Simulation summary

With LAK, we obtain for Cs₂KWBrCl₅ [I4mm, #107] (remark: doubtful: it includes the strain energy of another functional's geometry) an energy of formation of -1.64 eV per atom.
Calculations on ordered Ga₀.₈Al₀.₂Sb [Cm, #8] with r2SCAN yield a hole mass (harmonic mean over directions) of 0.077 m_e.
With r2SCAN, we obtain for Li₂TaO₃ [C2/c, #15] a density of states within about 0.4 eV of the Fermi level of 0.304 states/eV per atom and an energy relative to the C2/m order of 37.13 meV/atom.
Calculations on V₃Co₂ [P4/mmm, #123] with EV93 yield a net moment of 0.64 μB per atom.
Calculations on NbW3S4Se4 [Imm2] (+3% uniaxial strain along [001]) with HSEsol yield a calculated band gap of 0.00 eV.
Calculations on Pd₄CuIn [F4̄3m, #216] with r2SCAN (remark: without LO-TO splitting) yield a top optical phonon of 338 cm⁻¹.
With MACE-MPA-0 (machine-learned potential), we obtain for Hf5Ru4Co [P4/mmm] an elastic constant C44 of 67.19 GPa, a Poisson's ratio (Hill average) of 0.311, a longitudinal speed of sound in a polycrystal of 4.622 km/s, a transverse speed of sound in a polycrystal of 2.422 km/s and an elastic Debye temperature of 315.2 K.
Calculations on HgMn₃Se₃Te [P3m1, #156] (spin-restricted) with r2SCAN+rVV10 yield an energy relative to the ferromagnetic start of 2516 meV per Mn atom.
Calculations on ordered CdSe₀.₅Te₀.₅ [R3m, #160] with r2SCAN yield a bulk modulus of 45 GPa.
With r2SCAN, we obtain for Sr₂NiPdTe₄ [C2/m, #12] a density of states within about 0.2 eV of the Fermi level of 0.286 states/eV per atom.
With MS1, we obtain for TaSe₂ [R3̄m, #166] (under uniaxial strain of +2.4% in the [11̄00] direction) a density of states within about 0.2 eV of the Fermi level of 0.560 states/eV per atom and a mean Fermi velocity of 4.883 10⁵ m/s.
Calculations on Cu2GeTe3 [Imm2] (-0.5% uniaxial strain along [001]) with LDA yield a density of states within about 0.2 eV of the Fermi level of 0.183 states/eV per atom.
Calculations on SeOH₂ [Pca2₁, #29] (P = 3 GPa) with HSE06+D3 yield a volume of 11.0 Å³ per atom.
Calculations on In5Ga2PSb6 [R3m] (+2% biaxial strain in the (0001) plane, other dimensions held) with MACE-MPA-0+D3(BJ) (machine-learned potential) yield an energy relative to the unstrained cell of 8.631 meV/atom and a mean in-plane stress, positive in tension of 2.102 GPa.
With r2SCAN+D3(BJ), we obtain for InSbTe₃ [Cm, #8] a volume of 32.4 Å³ per atom.
With HSE06, we obtain for Zr₃TiC₂Sn₂ [P3m1, #156] (remark: without LO-TO splitting) a top optical phonon of 593 cm⁻¹.
Calculations on Ag₄SnSiS₂Te₄ [Cm, #8] (under uniaxial strain of +1.2% in the [010] direction) with SevenNet-l3i5 (machine-learned potential) (remark: doubtful: it relaxed to a cell whose proportions differ from the given one's by over 8%) yield an energy relative to the unstrained cell of 0.224 meV/atom and a uniaxial stress, positive in tension of 0.208 GPa.
Calculations on Fe₂NiB [I4̄, #82] (under uniaxial strain of +3% in the [100] direction) with r2SCAN yield a lattice constant c of 4.211 Å, a density of 7.729 g/cm³, a mean distance to the nearest neighbour of 2.133 Å, a shortest distance from Ni to its first shell of neighbours of 2.106 Å, a longest distance from Ni to its first shell of neighbours of 2.749 Å and a mean transverse strain of -1.053 %.
With vdW-DF-C09, we obtain for TaC₂ [P6/mmm, #191] an energy of formation of 1.22 eV per atom.
Calculations on K₂AgAuO₂ [C2/m, #12] with r2SCAN+D3(BJ) yield an energy of formation of -0.88 eV per atom.
Calculations on La₂Y₂Ge₂O [I4/mmm, #139] with PBEsol+SOC yield a calculated band gap of 0.00 eV.
With PBEsol, we obtain for PbZnS₂O₈ [P3̄, #147] a calculated smallest direct gap of 4.751 eV.
With HISS, we obtain for Ta2Mn2FeAl [Cmcm] a net moment of 1.10 μB per atom.
Calculations on Cs3MoO3H3 [R3] (+2% uniaxial strain along [1-100]) with HSE06 yield a density of 4.339 g/cm³ and a mean distance to the nearest neighbour of 2.162 Å.
Calculations on InGa2 [I4/mmm] with r2SCAN yield a volume of 20.7 Å³ per atom.
With r2SCAN, we obtain for MoNi₇ [Fm3̄m, #225] (biaxial ε_∥ = -1.5%, (001) plane) a density of 9.584 g/cm³, a mean distance to the nearest neighbour of 2.466 Å, a shortest distance from Mo to its first shell of neighbours of 2.466 Å, a longest distance from Mo to its first shell of neighbours of 2.510 Å and a strain normal to the (001) plane of 1.931 %.
Calculations on a two-dimensional (2D) nanosheet of SnGeS₂Se₂ with HSEsol yield an electron affinity of 5.52 eV.
With r2SCAN+D3(BJ)-ATM, we obtain for ordered Hf₀.₂₅Zr₀.₇₅Si₂ [Cm, #8] (Imm2-type ordering) a calculated band gap of 0.00 eV.
With HSE06, we obtain for Hg₂Zn₅S₇ [I4̄m2, #119] ((001) in-plane biaxial strain of -3%, no out-of-plane cell relaxation) a mean electron mass of 0.22 electron masses.
Calculations on MnPt₇ [Cmmm, #65] (biaxial ε_∥ = +1.5%, (001) plane) with r2SCAN+SOC yield a density of states within about 0.2 eV of the Fermi level of 0.994 states/eV per atom, a largest spin moment on one atom of 4.019 μB and a largest orbital moment on one atom, in size of 0.031 μB.
Calculations on Al₄PAsSb₂ [Amm2, #38] (P = 1 GPa) with B3PW91 yield a calculated band gap of 1.74 eV.
Calculations on γ-MnS [P63mc] (at 3 GPa) with HSE06 (remark: not the ground state) yield a net moment of 2.50 μB per atom.